trigonal CeLi2P2 (No. 164)
functional: DFT (r2SCAN)
K0: 58 GPa

Tl2CaSnCl6 (R3)
functional: r2SCAN with spin–orbit coupling
spin-splitting energy ΔE (VB): 0.00 meV
spin splitting of the conduction band: 25 meV
conduction-band spin-splitting coefficient α: 0.19 eV Å